{"formula": "CaMg14Sb", "sg": "Amm2, #38", "case": "121Sb nuclear gamma resonance (NGR) spectrum", "xc": "r2SCAN meta-GGA", "δ(Sb) relative to InSb [mm/s]": -0.69, "Sb quadrupole interaction eQV_zz [mm/s]": 7.76, "Vzz at the Sb nucleus [×10²¹ V/m²]": -17.7, "EFG asymmetry parameter η at the Sb site": 0.82}